Compound & System & Functional & Remark & Electric quadrupole coupling constant C_Q of the O-17 nucleus [MHz] & η (EFG) \\
\hline
amorphous InGaZnO4 (cooled at 270 K/ps) & O atom (bonded to 1 Ga and 3 Zn; 3.20 Å from the defect) at an O vacancy (charge +2; the missing O was bonded to 1 In, 1 Ga and 2 Zn; nearest metals Ga at 2.2 Å, In at 2.4 Å, Zn at 2.7 Å, Zn at 2.9 Å and Ga at 3.3 Å) & DFT (r2SCAN) & such values missed their lab check; a learned potential made the glass & -3.19 & 0.20 \\